Calculated properties

short-circuited Pt/BaTiO3/Pt heterostructure (tetragonal P4mm film, all layers (001)-oriented), 25 cation planes thick, ending in TiO2, fcc Pt strained to fit the film, abrupt single-domain model, at the interface that the polarization points away from by r2SCAN+rVV10 (remark: not checked against measurements) -> number of contacts from film O to electrode Pt, normalized by interface area 12.7 per nm², minimum d(O–Pt) across the interface (film O, electrode Pt) 2.11 Å, average O(film)–Pt(electrode) contact distance 2.11 Å, number of contacts from film Ti to electrode Pt, normalized by interface area 25.4 per nm², minimum d(Ti–Pt) across the interface (film Ti, electrode Pt) 2.92 Å, average Ti(film)–Pt(electrode) contact distance 2.92 Å